compound & space group & theory & CIELAB lightness L* & CIELAB red-green coordinate a* & CIE 1976 b* coordinate & CIELAB chroma C* \\
\hline
Ta$_3$VMn$_4$ & P4/mmm & r²SCAN & 79 & 0.00 & 0.00 & 0.00 \\